First-principles data

formula, space group, theory, volume [Å³/atom]
Sn3Si3C8, R3m, r2SCAN meta-GGA, 12.2